Calculated properties

r²SCAN gives an O atom (bonded to 3 In and 1 Zn; 3.45 Å from the defect) at interstitial H (charge -1; as a hydroxyl; nearest metals Ga at 2.6 Å, In at 2.7 Å, In at 2.7 Å, In at 2.9 Å and Zn at 3.0 Å) in InGaZnO₄ (amorphous, low density, 5.24 g/cm³) (remark: such values missed their lab check; a learned potential made the glass; metals trap two of the electrons, and in HSE06 such forms are almost never as stable as charge +1; includes a lasting rearrangement of the glass) a C_Q(¹⁷O) of -3.06 MHz and a η (EFG) of 0.78.
HSE06 on r2SCAN geometries predicts that an O atom (bonded to 2 In and 1 Ga; 2.83 Å from the defect) at an O vacancy holding two H (charge 0; as two H on metals; the missing O was bonded to 3 In; nearest metals In at 1.7 Å, In at 2.3 Å, In at 2.3 Å, In at 3.1 Å and In at 3.6 Å) in non-crystalline In–Ga–Zn oxide with [In]:[Ga]:[Zn] = 10:1:1 (remark: such values missed their lab check; a learned potential made the glass) has a C_Q(¹⁷O) of 6.55 MHz.
LAK on r2SCAN geometries predicts that an O atom (bonded to 1 In, 1 Ga and 1 Zn; 3.34 Å from the defect) at an O vacancy holding one H (charge +1; as H on metal; the missing O was bonded to 1 In and 2 Zn; nearest metals Zn at 1.8 Å, In at 2.0 Å, Zn at 3.0 Å, Zn at 3.1 Å and Ga at 3.1 Å) in non-crystalline In–Ga–Zn oxide with [In]:[Ga]:[Zn] = 1:1:4 (remark: such values missed their lab check; a learned potential made the glass) has a C_Q(¹⁷O) of 4.48 MHz.
LAK on r2SCAN geometries gives an O atom (bonded to 3 In; to 3 In and 1 Ga without the defect; 2.63 Å from the defect) at an O vacancy holding one H (charge -1; as H on metal; the missing O was bonded to 2 In and 2 Zn; nearest metals In at 2.2 Å, In at 2.2 Å, Zn at 2.5 Å, Zn at 2.9 Å and Zn at 3.0 Å) in amorphous In-Ga-Zn oxide (In:Ga:Zn = 2:1:2) (remark: such values missed their lab check; a learned potential made the glass; it may ionize in a larger cell; metals trap two of the electrons, and in HSE06 such forms are almost never as stable as charge +1; includes a lasting rearrangement of the glass; the sign means little, as η is near 1) a C_Q(¹⁷O) of -2.94 MHz.
HSE06 on r2SCAN geometries gives an O atom (bonded to 2 In and 1 Ga at 1.88 to 2.14 Å) in amorphous indium-gallium oxide (2:1 In:Ga) (undefected host, quenched structure no. 2) (remark: such values missed their lab check; a learned potential made the glass) a C_Q(¹⁷O) of 6.22 MHz.
r²SCAN predicts that an O atom (bonded to 2 In and 2 Zn at 2.08 to 2.21 Å) in amorphous indium-zinc oxide (1:5 In:Zn) (undefected host, quenched structure no. 1) (remark: such values missed their lab check; a learned potential made the glass) has a C_Q(¹⁷O) of 3.40 MHz and a η (EFG) of 0.46.
r²SCAN predicts that an O atom (bonded to 1 In, 1 Ga and 1 Zn; 3.55 Å from the defect) at an O vacancy holding two H (charge +2; as one H on metal and a hydroxyl; the missing O was bonded to 1 In, 1 Ga and 2 Zn; nearest metals Ga at 1.8 Å, Zn at 2.1 Å, In at 2.5 Å, Zn at 2.9 Å and Zn at 3.5 Å) in amorphous In-Ga-Zn oxide (In:Ga:Zn = 4:2:3) (remark: such values missed their lab check; a learned potential made the glass; the sign means little, as η is near 1) has a C_Q(¹⁷O) of -2.95 MHz and a η (EFG) of 0.97.
HSE06 on r2SCAN geometries gives an O atom (bonded to 2 In and 2 Zn; to 2 In and 1 Zn without the defect; 3.32 Å from the defect) at interstitial H (charge -1; as a hydroxyl; nearest metals In at 2.5 Å, In at 2.7 Å, Zn at 2.8 Å, Zn at 2.8 Å and In at 2.9 Å) in non-crystalline In–Ga–Zn oxide with [In]:[Ga]:[Zn] = 2:1:1 (remark: such values missed their lab check; a learned potential made the glass; the structure isn't a minimum in HSE06; metals trap two of the electrons, and in HSE06 such forms are almost never as stable as charge +1; includes a lasting rearrangement of the glass) a C_Q(¹⁷O) of -1.78 MHz.
HSE06 on r2SCAN geometries predicts that an O atom (bonded to 3 Ga at 1.85 to 1.96 Å) in amorphous In-Ga-Zn oxide (In:Ga:Zn = 1:3:2) (defect-free, quenched sample 4) (remark: such values missed their lab check; a learned potential made the glass) has a C_Q(¹⁷O) of 5.89 MHz.
HSE06 on r2SCAN geometries gives an O atom (bonded to 2 In and 1 Ga; 3.93 Å from the defect) at interstitial H (charge -1; as a hydroxyl; nearest metals Zn at 2.3 Å, Zn at 2.4 Å, Ga at 2.5 Å, In at 2.7 Å and In at 3.0 Å) in non-crystalline In–Ga–Zn oxide with [In]:[Ga]:[Zn] = 1:2:1 (remark: such values missed their lab check; a learned potential made the glass; metals trap two of the electrons, and in HSE06 such forms are almost never as stable as charge +1; the sign means little, as η is near 1) a C_Q(¹⁷O) of 4.57 MHz.
HSE06 on r2SCAN geometries gives an O atom (bonded to 3 In and 1 Zn at 2.01 to 2.31 Å) in non-crystalline In–Ga–Zn oxide with [In]:[Ga]:[Zn] = 3:1:2 (undefected host, quenched structure no. 1) (remark: such values missed their lab check; a learned potential made the glass) a C_Q(¹⁷O) of -2.49 MHz.
r²SCAN predicts that an O atom (bonded to 1 Ga and 2 Zn at 1.82 to 1.95 Å) in non-crystalline In–Ga–Zn oxide with [In]:[Ga]:[Zn] = 5:1:6 (undefected host, quenched structure no. 2) (remark: such values missed their lab check; a learned potential made the glass) has a C_Q(¹⁷O) of 4.01 MHz and a η (EFG) of 0.59.